At the LAK on r2SCAN geometries level, an In atom (bonded to 6 O at 2.05 to 2.28 Å) in amorphous InGaZnO4 quenched at 270 K/ps (melt-quench model no. 8, without defects) (remark: such values missed their lab check, which had only other elements; a learned potential made the glass) shows a ¹¹⁵In quadrupolar coupling constant C_Q of -203 MHz. At the HSE06 on r2SCAN geometries level, an In atom (neighbours O at 2.08, 2.09, 2.11, 2.24 and 2.28 Å; nearest metal Zn at 3.07 Å; 4.08 Å from the defect) at interstitial H (charge 0; as H on metal; nearest metals Zn at 1.6 Å, Zn at 2.1 Å, Zn at 2.8 Å, Zn at 3.2 Å and In at 3.3 Å) in a-In–Ga–Zn–O with cation ratio In:Ga:Zn = 1:1:2 (remark: a learned potential made the glass; the structure isn't a minimum in HSE06; this method's Ga and In couplings were 30 to 70% too small in two measured radicals; the isotropic part lacks core polarization; this form is never the stable one in HSE06) shows an A_iso(¹¹⁵In) of -25.8 MHz, a weakest principal hyperfine coupling to the indium-115 nucleus of -23.3 MHz, a ¹¹⁵In hyperfine coupling tensor principal component (intermediate in magnitude) of -27.0 MHz and a principal hyperfine parameter Aii of ¹¹⁵In (largest in magnitude) of -27.3 MHz. According to B2GP-PLYP-D3(BJ)//ωB97X-D3(BJ), the gas-phase dissociative ionization e⁻ + In(OiPr)2 → In(OiPr)⁺ + OiPr + 2 e⁻ (remark: not checked against measurements) has a thermochemical threshold at 0 K of 9.52 eV. According to rev-vdW-DF2, the reaction Cu(Me-amd)* + H* → Cu* + HMe-amd* on Cu(111) (HMe-amd: N,N'-dimethylacetamidine, Me-amd: N,N'-dimethylacetamidinate) (remark: this method missed its lab check; the saddle is only one stage's, and another may be higher; DFT didn't follow the whole path) has an activation energy Ea (reference: reactants adsorbed separately) of 0.77 eV. According to ωB97M-V//PBE0-D3(BJ), the gas-phase reaction InH2(NiPr2) → InH2(NHiPr) + propene (remark: not checked against measurements) has a reaction enthalpy ΔHr at T = 298 K of 64.3 kJ/mol, a G(products) − G(reactants) at 298 K and 1 bar of 7 kJ/mol, a G(products) − G(reactants) at 500 K and 1 bar of -32 kJ/mol and a G(products) − G(reactants) at 700 K and 1 bar of -72 kJ/mol. According to r2SCAN with HSE06 band edges, the point defect Ca_Al in 2H-AlN (at the chemical-potential limit giving the lowest formation energy, Δμ(Ca) = -1.15 eV, Δμ(Al) = -2.23 eV (elemental references)) (remark: not converged with the cell's size; not checked against measurements) has a defect formation energy of the -1 charge state for EF at the valence band edge of 4.80 eV and a midgap formation energy of 2.00 eV. At the optB88-vdW//rev-vdW-DF2 level, Ta(CH3)I4 adsorbed on the Al-terminated Al3Ta(110) surface (remark: the same calculation in rev-vdW-DF2 missed its lab check) shows an E_form using solid Ta and CH4, HI and H2 gases as references of -4.57 eV. According to r2SCAN+rVV10, Pca2₁ Hf0.5Zr0.5O2 with 6.25% Sc on cation sites, compensated by vacancies on 1.56% of O sites (film constrained in plane to the (111) net of the polar phase, biaxially strained by +1%, own lowest-energy orientation, alloy modeled by one Hf15Zr15Sc2O63 SQS) (remark: not checked against measurements) has a theoretical band gap Eg (counting any defect levels) of 3.89 eV. According to LAK ΔSCF on r2SCAN geometries, an In atom (with a share of the trapped electrons; neighbours O at 2.10, 2.13, 2.17 and 2.28 Å; nearest metal In at 2.83 Å; 4.34 Å from the defect) at interstitial H (charge -1; as a hydroxyl; nearest metals In at 2.4 Å, In at 2.7 Å, In at 2.7 Å, In at 2.7 Å and In at 2.8 Å) in amorphous In-Zn oxide (In:Zn = 5:1) (remark: not checked against measurements; a learned potential made the glass; it may ionize in a larger cell; metals trap two of the electrons, and in HSE06 such forms are almost never as stable as charge +1; without the cell's charged background, about 0.2 eV higher per unit of positive charge) has an In 3d binding energy relative to the average for indium in the defect-free film of -0.77 eV. According to RPBE-D3//r2SCAN+rVV10, CF3COOH adsorbed on amorphous Al2O3 with 7.2 OH per nm² (coverage 0.90 per nm², reacted: split into C2O2F3 (on Al) and H (on O), 1 O-H bond opened) (remark: not checked against measurements; one small patch, and a learned potential made the glass; the surface is metastable, as it has a lower form; other products may be lower) has a reaction energy for chemisorption from the gas, with reaction at the surface (negative = exothermic) of -1.40 eV. At the rev-vdW-DF2 level, surface-bound Si(CH3)(N(C(CH3)(NCH3))(CH3)) on a (0001)-oriented cobalt substrate shows a net Bader charge of the adsorbate of 0.15 e, a work function change upon adsorption at one adsorbate per 0.85 nm² of -1.87 eV and a maximum harmonic vibrational wavenumber of the adsorbate of 3076 cm^-1. At the LDA on r2SCAN geometries level, the coherent twin boundary with (111) as the twin plane in Pt (Fm-3m, no. 225) (in-plane biaxial strain of +2% (positive = tensile)) (remark: not checked against measurements) shows a planar fault energy of 195 mJ/m². At the HSE06 hybrid DFT level, tetragonal (P42/nmc) Hf0.5Zr0.5O2 with Al on 6.25% of the cation sites, Gd on 6.25% of the cation sites and compensating vacancies on 3.12% of the O sites (stress-free, one quasi-random Hf14Zr14Al2Gd2O62 cell) (remark: not checked against measurements; the tetragonal cell is distorted, and is tetragonal only on average) shows a one third of the trace of the optical dielectric tensor of 4.40. At the r2SCAN + a Boltzmann size-effect model level, Pd2In3 (P-3m1, no. 164) ((10-10)-oriented single crystal, current direction [-12-10], completely diffuse boundary scattering at the surfaces) (remark: not checked against measurements; its bulk resistivity comes from a calculation that missed its lab check) shows a line resistivity at 295 K (5 nm CD, aspect ratio 1) of 32.7 uOhm cm, a line resistivity at 295 K (10 nm CD, aspect ratio 1) of 20.1 uOhm cm and a line resistivity at 295 K (20 nm CD, aspect ratio 1) of 13.7 uOhm cm. According to harmonic transition-state theory on rev-vdW-DF2, the elementary step SiFCH3* + * → CH3* + SiF* on Si-terminated NbSi2(10-12) (remark: this method missed its lab check on barriers) has a log10 kf(200 °C) in s⁻¹ of 3.3, a log10 kf(300 °C) in s⁻¹ of 4.8, a log10 kf(400 °C) in s⁻¹ of 5.8 and a log10 of the reverse reaction rate per site in s⁻¹ at unit coverages and 300 °C of 1.1. At the PBE0-D3(BJ)//ωB97X-D3(BJ) level, the gas-phase ion-pair formation e⁻ + ReO(NMe2) → Re(NMe2)⁺ + O⁻ + e⁻ (remark: not checked against measurements; a ground state's spin is unsure) shows a thermochemical threshold at 0 K of 12.05 eV.